First-principles data

* WMo2Te6, two-dimensional structure: Stillinger-Weber (force field) (remark: doubtful: the cell and its end members may not have kept one structure) mixing energy relative to isostructural MoTe2 and WTe2 sheets 0.001 meV/atom
* ordered Mo0.75W0.25Te2, two-dimensional structure: revPBE (remark: doubtful: it includes the strain energy of another functional's geometry) mixing energy relative to isostructural MoTe2 and WTe2 sheets -0.348 meV/atom